Compound  System  Theory  Remark  Result
hydroxylated (-111) surface of monoclinic ZrO2 with 4.5 bridging OH groups per nm²  surface Zr atom (bonded to 6 O and H; 1.8 Å below the adsorbate-free surface's top heavy atom) beside intact adsorbed SiH2(NEt2)2, surface coverage 0.75 nm⁻²  HSE06 ΔSCF on r2SCAN+rVV10 geometries  its lab check passed, but had no case like this; its calibration, in a metal, may not carry over; a bond of the surface opens; less sure for a transition metal in a compound  Zr 3d5/2 BE (vs. E_vac of the adsorbate-free surface, one-point calibration to experiment) 186.22 eV
dicobalt hexacarbonyl tert-butylacetylene adsorbed on Ge(100)-(2×1), with one OH and one H on each dimer, and every OH on the same side of the row  non-dissociative adsorption, θ = 0.78 nm⁻²  RPBE-D3//r2SCAN+rVV10  not checked against measurements  electronic adsorption energy ΔE_ads, exothermic negative -0.73 eV
amorphous Al2O3 with 7.2 F per nm²  surface Al atom (bonded to F and 3 O, and to C of the adsorbate; 1.4 Å below the adsorbate-free surface's top heavy atom) beside intact adsorbed GaEt3, coverage 0.90 per nm²  PBEsol ΔSCF on r2SCAN+rVV10 geometries  its lab check passed, but had no case like this; one small patch, and a learned potential made the glass; the surface is metastable, as it has a lower form; a bond of the surface opens  ΔEB(Al 2p3/2) relative to the substrate line 0.44 eV
amorphous-phase AlF3  ligand transfer F* + B(CH3)3 → CH3* + BF(CH3)2, which hands CH3 to a top Al atom (originally bonded to 5 F), 1.39 nm² slab cell  HSE06-D3(BJ)//r2SCAN+rVV10  r2SCAN+rVV10 missed its lab check on barriers; a higher saddle may lie on the way; one site of one small amorphous model  barrier height measured from the adsorbed state 1.05 eV; relative energy of the transition state, with the separated reactants as zero 0.47 eV; reverse barrier from the adsorbed products 0.60 eV; overall energy barrier, desorption included (largest energy rise from any state to any later state) 1.05 eV